First-principles data

ScRh₄ (I4/m, #87), (1 1 0) surface, slab thickness = 4.3 Å by r²SCAN → mean distance to the closest neighbouring atom 2.565 Å, distance between the top and bottom atomic planes of the slab 2.535 Å, closest atom–atom distance 2.535 Å